Computed values

PBEsol + Boltzmann transport with a constant mean free path predicts that Ni4B3 (space group C2/c) (r²SCAN meta-GGA geometry, axes labelled c, a, b from longest to shortest) (remark: not checked against measurements) has a Δρ⊥/ρ0 (orbital, averaged over three axes, Bλ = 100 T·nm) of 1.9 %, a Δρ⊥/ρ0 (orbital, averaged over three axes, Bλ = 1000 T·nm) of 46 %, an orbital contribution to the longitudinal magnetoresistance at Bλ = 100 T nm, averaged over x, y and z of 1.2 % and an orbital contribution to the longitudinal magnetoresistance at Bλ = 1000 T nm, averaged over x, y and z of 24 %.
ωB97M-V/SMD//B3LYP-D4 gives aqueous-phase rupture of the Si–O linkage by the OH⁻ ion in aluminum silicate modeled as the cluster Si(OH)3-OAl(OH)2(H2O) (plus 3 explicit H2O, etchant conc. 1 M, proceeding associatively on a path other than the lowest found) (remark: this method missed its lab check; the metal has fewer neighbors than in many solids, so may react far more easily than its film; the metal may hold too few waters; forms with a further bridge, which can be much lower, were left out) an activation free energy at 25 °C (largest rise from the reactants or any earlier minimum) of 114.9 kJ mol⁻¹.
RPBE predicts that Ta at the hcp Ru Σ13 (31-40)[0001] symmetric tilt boundary (areal solute density 1/0.83 nm⁻²) (remark: the same calculation in r2SCAN missed its lab check) has a segregation energy at the most stable site, relative to a substitutional site in bulk Ru (negative = favorable segregation) of -0.85 eV.
r2SCAN+rVV10 predicts that the band of the antisymmetric Hf-O stretch of O bonded to three Hf (mixed with the skeletal bend at Hf bonded to seven O; one mode per cell) at the reacting site after the step O-H* + HfI4 → O-HfI3* + HI on hydroxylated monoclinic HfO2(-111), with 2.3 terminal OH and 2.3 bridging OH per nm² (1.3 nm² cell) (remark: not checked against measurements; the product may have lower forms) has a per-cell infrared absorption intensity for light polarized normal to the surface of 160 km/mol.
RPBE//rev-vdW-DF2 gives SiCH3 adsorbed on the (10-12) facet of NbSi2 with Si as the terminating layer (remark: the same calculation in rev-vdW-DF2 missed its lab check) an E_f [CH4(g)/SiH4(g)/H2(g) reference] of -0.13 eV.
PBE0-D3(BJ) predicts that the gas-phase reaction SiH3I → SiH2I + H has a bond dissociation enthalpy (BDE) at 298 K of 355.2 kJ mol⁻¹ and a ΔS_rxn at 298 K and 1 bar of 126 J/(mol K).
rev-vdW-DF2 predicts that a 2-atom Ru cluster on α-cristobalite SiO2(101) with 4.9 NH2 per nm² (unreacted with the surface) (remark: the same calculation in r2SCAN+rVV10 missed its lab check; the surface is metastable, as it has a lower form) has an energy of the heaped or upright form less the flat-lying form of 0.27 eV.
ωB97X-D3(BJ) predicts that the first-order saddle point along the gas-phase silylation pathway from WF6 + Si2H6 to W(SiH3)F5 + SiH3F (on the singlet potential energy surface) has a length of the forming Si–F bond of 1.97 Å and a MBO of the forming Si–F bond of 0.39.
ωB97M-V//ωB97X-D3(BJ) predicts that the gas-phase dissociative ionization e⁻ + Ge(SiMe3)Cl3 → Ge(SiMe3)Cl2 + Cl⁺ + 2 e⁻ (remark: not checked against measurements) has a reaction threshold energy from thermochemistry at 0 K of 16.90 eV.
r2SCAN predicts that the Σ83 (735)[11-2] symmetric tilt grain boundary in fluorite CoSi2 (remark: not checked against measurements; may depend on the cell's size) has a γGB of 1.216 J/m2 and a V_exc per unit area of 0.11 Å.
HSE06 on r2SCAN geometries predicts that an In atom (bonded to 5 O; 2.52 Å from the defect) at interstitial H (charge +1; as a hydroxyl; nearest metals In at 2.5 Å, Ga at 2.6 Å, Ga at 2.7 Å, Zn at 2.7 Å and In at 3.0 Å) in amorphous form of InGaZnO4 (remark: such values missed their lab check, which had only other elements; a learned potential made the glass) has a QCC C_Q for In-115 of 226 MHz.
r2SCAN+rVV10 predicts that layered hexagonal phase of AlN with a scandium cation fraction of 8.33%, constrained to stay flat (lattice-matched in plane to wurtzite (0001), biaxially strained by +1%, one SQS supercell (Al44Sc4N48)) has a CN_eff(Al) of 3.8, an average bond length of Al of 1.857 Å, a CN_eff(Sc) of 4.5, an average bond length of Sc of 2.031 Å, a CN_eff(N) of 3.8 and an average bond length of N of 1.867 Å.